| formula | case | functional | remark | result |
|---|---|---|---|---|
| 3C-SiC:Ga (F-43m, [Ga] = 1.8×10²¹ cm⁻³, 3.7% of C sites) | neutral dopants in a periodic supercell, undoped r2SCAN lattice parameters, without SOC | TASK on r²SCAN geometries | not checked against measurements; the valence band edge is ill-defined | calculated mean energy of the second-lowest minority-spin impurity band in the gap (above the valence band edge) 1.41 eV; calculated bottom of the second-lowest minority-spin impurity band in the gap (above the valence band edge) 1.02 eV; calculated top of the second-lowest minority-spin impurity band in the gap (above the valence band edge) 1.81 eV; filling of the second-lowest minority-spin impurity band in the gap 56 %; share on Ga of the second-lowest minority-spin impurity band in the gap 31 %; fraction of the second-lowest minority-spin in-gap impurity band localized on the neighbors of Ga 25 % |
| N-doped 4H-SiC (P6₃mc, 3.0×10²¹ cm⁻³, 6.25% of Si sites substituted) | periodically repeated neutral dopants, k site coordinated by 4 C, r2SCAN lattice constants of the pristine host, site symmetry m, no SOC | HSE06 on r²SCAN geometries | not checked against measurements; another form is close in energy, and other methods may prefer it; the valence band edge is ill-defined | calculated mean energy of the second-lowest minority-spin impurity band in the gap (above the valence band edge) 2.30 eV; calculated bottom of the second-lowest minority-spin impurity band in the gap (above the valence band edge) 1.74 eV; calculated top of the second-lowest minority-spin impurity band in the gap (above the valence band edge) 2.77 eV; filling of the second-lowest minority-spin impurity band in the gap 0.0 %; share on N of the second-lowest minority-spin impurity band in the gap 40 %; fraction of the second-lowest minority-spin in-gap impurity band localized on the neighbors of N 28 % |
| Al-doped 4H-SiC (P6₃mc, 1.3×10²¹ cm⁻³, 2.78% of C sites substituted) | periodic neutral impurity centers of 3m symmetry, pseudo-cubic site with a first shell of 4 Si, pristine r2SCAN lattice vectors, non-SOC calculation | TASK on r²SCAN geometries | not checked against measurements; another form is close in energy, and other methods may prefer it | calculated mean energy of the second-lowest minority-spin impurity band in the gap (above the valence band edge) 1.46 eV; calculated bottom of the second-lowest minority-spin impurity band in the gap (above the valence band edge) 1.14 eV; calculated top of the second-lowest minority-spin impurity band in the gap (above the valence band edge) 2.11 eV; filling of the second-lowest minority-spin impurity band in the gap 81 %; share on Al of the second-lowest minority-spin impurity band in the gap 21 %; fraction of the second-lowest minority-spin in-gap impurity band localized on the neighbors of Al 31 % |
| GaN (space group P63mc) doped with 2.7×10²¹ cm⁻³ Ge (6.25% of the N sublattice) | neutral dopants in a periodic supercell, undoped r2SCAN lattice parameters, without SOC | r²SCAN | not checked against measurements; the valence band edge is ill-defined | calculated mean energy of the second-lowest minority-spin impurity band in the gap (above the valence band edge) 1.02 eV; calculated bottom of the second-lowest minority-spin impurity band in the gap (above the valence band edge) 0.75 eV; calculated top of the second-lowest minority-spin impurity band in the gap (above the valence band edge) 2.24 eV; filling of the second-lowest minority-spin impurity band in the gap 84 %; share on Ge of the second-lowest minority-spin impurity band in the gap 31 %; fraction of the second-lowest minority-spin in-gap impurity band localized on the neighbors of Ge 27 % |